DFT-PBEsol predicts that N diffusion along the Σ13 (431)[-111] STGB in bcc Mo (remark: the same calculation in r2SCAN missed its lab check) has a ΔE_seg (reference: most stable solute site in bulk Mo, negative = segregation favored) of -1.66 eV.